First-principles data

In2Ga2Se3Te, free-standing 2D crystal | GGA-PBEsol (remark: doubtful) | ionization potential 5.25 eV